Calculated properties

We ran r²SCAN+SOC on K2ZrO3 in Pnma and found that its SOC-induced valence-band spin splitting is 0.00 meV, its valence-band spin-splitting coefficient α is 0.00 eV Å, its spin splitting of the conduction band is 0.00 meV and its coefficient α of the linear-in-k spin splitting in the conduction band is 0.00 eV Å.